Simulation summary

compound & symmetry & system & method & remark & e²qQ/h of ⁷³Ge [MHz] & site spin magnetisation (Voronoi-cell integration) [electrons] \\
\hline
rutile GeO2 & P42/mnm & vacancy of O, charge +1, spin 1/2, about C2v symmetry, nucleus: Ge with 5 O at 1.78 to 1.85 Å, 3.7 Å from the atom with the most spin & DD-PBE0 on HSE06 geometries & this charge is never the stable one & -25.1 & 0.059 \\